Calculated properties

| Crystal | Symmetry | Functional | Remark | Formation energy from the elements [eV atom⁻¹] | experiment |
|---|---|---|---|---|---|
| tetragonal AsPt5Sc | P4/mmm | r²SCAN | - | -0.8 | - |
| orthorhombic Cd2Mg2S5Zn | Imm2 | PET-OMat-S (machine-learned potential) | - | -1.0 | - |
| chalcopyrite P2SiZn | I-42d | HSE | doubtful: it includes the strain energy of another functional's geometry | -0.4 | formation enthalpy -123.9 kJ/mol |
| tetragonal AgMoZr2 | P4/mmm | LDA | - | -0.1 | - |
| monoclinic LuO8ScTa2 | P2 | mBEEF | doubtful: it includes the strain energy of another functional's geometry | -3.5 | - |
| triclinic C8H7BrSe2 | P-1 | r2SCAN+D3(BJ)-ATM | - | 0.0 | - |
| orthorhombic Hf2InSi2 | Immm | RPA@r2SCAN | - | -0.3 | - |
| tetragonal AgAlTe4Ti | I-4 | HSE | doubtful: it includes the strain energy of another functional's geometry | -0.5 | - |
| orthorhombic SSeZr | Pmn2_1 | r2SCAN+D3(BJ) | - | -1.7 | - |
| trigonal Se2SnZn | P3m1 | vdW-DF2 | - | -0.5 | - |
| tetragonal Al2FeIr2MnSc2 | P-4m2 | HSE | doubtful: it includes the strain energy of another functional's geometry | -0.7 | - |
| trigonal Hg5Mg3S7Se | P3m1 | GGA-PBEsol | - | -0.6 | - |